Calculated properties

PET-OMat-S (machine-learned potential) run on NbW2GeSi5 in Cm, #8 finished: formation energy from the elements = -0.32 eV per atom
PBE run on NbCo2Ti in P4/mmm, #123 finished: volume = 13.5 Å³ per atom
HSE06 run on AlBN2 in P3m1, #156 finished: theoretical min. direct gap = 6.504 eV
HSE06 run on HfS2, atomically thin sheet finished: theoretical min. direct gap = 3.013 eV